Simulation summary

crystal; symmetry; method; solar absorptance αs (opaque) [%]; visible light transmittance of a 10 nm film [%]; bandwidth of hyperbolic dispersion [eV]; interband ε2 averaged over 800–2500 nm
LaMg2Bi3; Pmc21, orthorhombic; r²SCAN+rVV10; 48; 24; 0.00; 25
PuZrAs2; R-3m, rhombohedral; r²SCAN; 51; 35; 0.00; 34
Sn3TeS2; Immm, orthorhombic; r²SCAN+rVV10; 41; 12; 0.00; 25
YbMg2Bi2; P-3m1; r²SCAN+rVV10; 63; 44; 0.00; 4.6